Compound  Space group  Case  Method  Remark  Work function (mean of the top and bottom faces) [eV]
Ru  P63/mmc  free-standing 2.99 nm thick (0001) film, 14 atomic layers, with 7.9 O atoms/nm² adsorbed in an ordered layer on the top face  PBEsol on rescaled r2SCAN geometries  this method missed its lab check on elements' work functions  5.42